DFT results

formula  space group  case  theory  result
La3CuO2S3  Pnma  -  HSE06 hybrid DFT  theoretical band gap 1.83 eV
TaTlO3  P4mm  -  r2SCAN+rVV10  bulk modulus 142 GPa
Zn3Hg4Ti4  I4/mmm  -  r2SCAN meta-GGA  energy of formation -0.10 eV/atom
BiRb3O  Cm  -  r2SCAN+rVV10  energy of formation -0.95 eV/atom
BeZnS2  Pmc2_1  -  DD-RSH-CAM with spin-orbit coupling  theoretical band gap 5.11 eV
Al8Pd31IrLa4Ca4  Pmmm  B at an interstitial site (B_i)  r2SCAN meta-GGA  binding energy of one added B atom 3.16 eV; volume that one added B atom takes up 6.0 Å³; change of the cell's net moment with one B atom added 1.27 μB
Ti2Zr3Si3  P6_3/mcm  (0001) surface  r2SCAN meta-GGA  surface energy 1.97 J/m2
Al3OsZr2  P6_3/mmc  -  r2SCAN, from the Fermi surface  mean plasma frequency 2.85 eV
Hf7Ca2O16  P-31m  -  HSE06 hybrid DFT  theoretical band gap 5.55 eV
AuNa7Si4O12  P1  -  r2SCAN meta-GGA  volume 13.2 Å³/atom
ordered AgAlSe1.5S0.5  C2  H at an interstitial site (H_i)  r2SCAN, against HSE06's band edges  defect's donor level, below the conduction-band bottom 0.96 eV; defect's deepest level, from the nearer band edge 0.96 eV; defect's acceptor level, above the valence-band top 1.54 eV; formation energy of interstitial H⁺ at the valence-band top 0.42 eV
Tc2VGe  Fm-3m  (111) surface  r2SCAN+rVV10  surface energy 3.15 J/m2